{"compound": "substrate-free Hf0.5Zr0.5O2 film 2 cation layers thick, cut parallel to the (111) plane of the monoclinic P21/c crystal", "system": "alternating Hf/Zr layers, 4 substitution(s) of 2 F for one O per 49 Å² cell on each side", "method": "r2SCAN+rVV10", "remark": "not checked against measurements; it may have no barrier to the lower form; only metastable", "mean d(M–O_3c) on the lower-E_vac face [Å]": 2.08, "mean Bader charge on O atoms coordinated by 3 cations on the lower-vacuum-level face [e]": -1.29, "mean d(M–O_4c) on the lower-E_vac face [Å]": 2.22, "mean Bader charge on O atoms coordinated by 4 cations on the lower-vacuum-level face [e]": -1.34}
{"compound": "substrate-free ZrO2 film 8 cation layers thick, cut parallel to the (-111) plane of the monoclinic P21/c crystal", "system": "4 H2O(ads) per side per cell, cell area 44 Å²", "method": "r2SCAN+rVV10", "remark": "not checked against measurements; some molecules are loosely bound and turn easily; sensitive to the arrangement of H", "mean cation–O bond length for 3-coordinate O on the higher-vacuum-level side [Å]": 2.14, "average Bader charge of O bonded to 3 cations at the surface with the higher vacuum level [e]": -1.32, "mean cation–O bond length for 4-coordinate O on the higher-vacuum-level side [Å]": 2.19, "average Bader charge of O bonded to 4 cations at the surface with the higher vacuum level [e]": -1.36, "average bond length d of OH with 1 cation neighbor on the higher-vacuum-level side [Å]": 2.17, "mean QTAIM charge of OH bonded to 1 cation at the surface with the higher vacuum energy level [e]": -0.70}